Crystal & Space group & experiment & Method & Remark & Energy of formation [eV per atom] \\
\hline
HfZrSSe2Te & P1, #1 & - & HSE06+D3(BJ) & - & -1.5 \\
Ta4CuIrAl4 & Amm2, #38 & - & PET-OMat-S (machine-learned potential) & - & -0.3 \\
Ag4LiI5 & R-3m, #166 & - & DFT (PBEsol) & - & -0.5 \\
Ba2SrCu6Ga3 & C2/m, #12 & - & r²SCAN+SOC & - & -0.3 \\
Ga2Te3 & I41md, #109 & Ga2Te3 (F-43m): formation enthalpy = -199 kJ/mol (298 K, calorimetry) & r²SCAN+D3(BJ)-ATM+SOC & doubtful: it includes the strain energy of another functional's geometry & -0.4 \\
Sr2CaMgO4 & I-4m2 & - & RPA@r²SCAN & - & -2.9 \\
Ti2PdNi3Al2 & P-4m2, #115 & - & AM05 & - & -0.6 \\
A15 Ta3Pt & - & - & DFT-LDA & doubtful: it includes the strain energy of another functional's geometry & -0.4 \\